Compound, Space group, Method, Result
NiP2S6, C2, r2SCAN+rVV10, mean vibrational wavenumber of the Ni sublattice 219 1/cm; mean vibrational wavenumber of the P sublattice 405 1/cm; mean vibrational wavenumber of the S sublattice 246 1/cm
CuMg(SeO3)2, C2/m, DFT (r2SCAN), mean vibrational wavenumber of the Cu sublattice 212 1/cm; mean vibrational wavenumber of the Mg sublattice 292 1/cm; mean vibrational wavenumber of the Se sublattice 254 1/cm; mean vibrational wavenumber of the O sublattice 447 1/cm
SnSbBS4, P21, r2SCAN+rVV10, mean vibrational wavenumber of the Sn sublattice 87 1/cm; mean vibrational wavenumber of the Sb sublattice 112 1/cm; mean vibrational wavenumber of the B sublattice 646 1/cm; mean vibrational wavenumber of the S sublattice 240 1/cm
Ba4ZrRu3O12, R-3m, DFT (r2SCAN), mean vibrational wavenumber of the Ba sublattice 92 1/cm; mean vibrational wavenumber of the Zr sublattice 225 1/cm; mean vibrational wavenumber of the Ru sublattice 263 1/cm; mean vibrational wavenumber of the O sublattice 388 1/cm
NaTl2RhF6, Fm-3m, DFT (r2SCAN), mean vibrational wavenumber of the Na sublattice 214 1/cm; mean vibrational wavenumber of the Tl sublattice 46 1/cm; mean vibrational wavenumber of the Rh sublattice 252 1/cm; mean vibrational wavenumber of the F sublattice 264 1/cm
MgHgSe2, Pmn21, r2SCAN+rVV10, mean vibrational wavenumber of the Mg sublattice 247 1/cm; mean vibrational wavenumber of the Hg sublattice 58 1/cm; mean vibrational wavenumber of the Se sublattice 141 1/cm
strontium orthoborate (Sr3(BO3)2), R-3c, DFT (r2SCAN), mean vibrational wavenumber of the Sr sublattice 146 1/cm; mean vibrational wavenumber of the B sublattice 879 1/cm; mean vibrational wavenumber of the O sublattice 454 1/cm
In3AlP4, P-43m, DFT (r2SCAN), mean vibrational wavenumber of the In sublattice 123 1/cm; mean vibrational wavenumber of the Al sublattice 295 1/cm; mean vibrational wavenumber of the P sublattice 294 1/cm